| crystal | symmetry | method | refractive index at 589 nm (across c) | refractive index at 589 nm (along c) |
|---|---|---|---|---|
| Li2Cu2O9S2 | P42 | r2SCAN shifted to the HSE06 gap | 1.67 | 1.83 |